Calculated properties

[r2SCAN meta-GGA] SnSe₂O₆ in P2₁/c, no. 14, (100) in-plane biaxial strain of +1.2%: lowest ω_opt(Γ) (< 0 if imaginary) = 26.69 cm-1
[r2SCAN meta-GGA] Al₂Ga₂NSb₃ in Cm, no. 8: enthalpy of formation = -0.11 eV atom⁻¹
[r2SCAN meta-GGA] Ir₂Nb₃V₃ in R32, no. 155: room-temperature resistivity = 23.7 μΩ cm
[SevenNet-0 (machine-learned potential)] Sr2SiF8 in C2/m: volume = 14.8 Å³/atom